First-principles data

Compound & Case & Theory & Remark & ¹⁷O C_Q [MHz] \\
\hline
amorphous InGaZnO$_{4}$ generated with a cooling rate of 3 K/ps & O atom (bonded to 1 In, 1 Ga and 1 Zn; to 2 In, 1 Ga and 1 Zn without the defect; 3.17 Å from the defect) at interstitial H (charge +1; as a hydroxyl; nearest metals Zn at 2.4 Å, In at 2.6 Å, In at 2.7 Å, Zn at 2.9 Å and Zn at 3.0 Å) & HSE06 on r²SCAN geometries & such values missed their lab check; a learned potential made the glass & 5.47 \\